* HfTiZn2 [P4mm]: DFT-PBEsol compression modulus 113 GPa
* Fe2Pd4CuPt [Cmmm]: DFT (r2SCAN) (remark: without LO-TO splitting) highest phonon wavenumber at q = 0 (without LO–TO splitting) 238 cm-1